Calculated properties

DFT (r2SCAN) predicts that rock-salt NaF has a density of 2.899 g/cm³, a mean distance to the nearest neighbour of 2.291 Å, a lattice constant a of 4.582 Å and a mean distance from the F site to its 6 nearest neighbours of 2.291 Å. Measurements on NaF (Fm-3m) find a density of 2.8021 g/cm³ (villiaumite, X-ray) and a = 4.62 Å (298 K, x-ray diffraction).
DFT (PBEsol) predicts that Ga<sub>3</sub>Y (space group No. 221) has a density of 6.642 g/cm³, a mean distance to the nearest neighbour of 2.976 Å, a lattice constant a of 4.208 Å and a mean distance from the Ga site to its 12 nearest neighbours of 2.976 Å.
DFT (r2SCAN) predicts that cubic RbCs2AsBr6 (space group Fm-3m) (under biaxial strain of +1.5% in the (001) plane) has a density of 3.642 g/cm³, a mean distance to the nearest neighbour of 3.013 Å, a shortest distance from Br to its first shell of neighbours of 2.639 Å, a longest distance from Br to its first shell of neighbours of 2.663 Å and a strain normal to the (001) plane of -0.274 %.
PBE+D3(BJ) predicts that Pt3S4Se2 (space group P-3m1) has a density of 8.915 g/cm³, a mean distance to the nearest neighbour of 2.431 Å, a lattice constant a of 3.642 Å, a lattice constant c of 14.13 Å and a mean distance from the Pt site to its 6 nearest neighbours of 2.438 Å.
PBE+D3(BJ) predicts that TiHfF<sub>8</sub> (space group No. 3) has a density of 4.287 g/cm³, a mean distance to the nearest neighbour of 1.880 Å, a lattice constant a of 5.081 Å, a lattice constant b of 6.000 Å, a lattice constant c of 5.107 Å and a β of the conventional cell of 109.7 °.
DFT (PBEsol) gives Al3NP2 (space group P3m1) a density of 2.579 g/cm³, a mean distance to the nearest neighbour of 2.131 Å, a lattice constant a of 3.604 Å, a lattice constant c of 8.978 Å and a mean distance from the Al site to its first shell of neighbours of 2.206 Å.
rVV10 gives Ge<sub>2</sub>Y<sub>2</sub>Te<sub>5</sub> (space group No. 164) a density of 5.508 g/cm³, a mean distance to the nearest neighbour of 3.032 Å, a lattice constant a of 4.365 Å, a lattice constant c of 17.56 Å and a mean distance from the Y site to its 6 nearest neighbours of 3.122 Å.
DFT (PBEsol) predicts that Sr<sub>2</sub>SbNbO<sub>6</sub> (space group No. 25) has a density of 4.843 g/cm³, a mean distance to the nearest neighbour of 2.040 Å, a lattice constant a of 3.846 Å, a lattice constant b of 5.893 Å, a lattice constant c of 7.350 Å and a mean distance from the Sr site to its 6 nearest neighbours of 2.519 Å.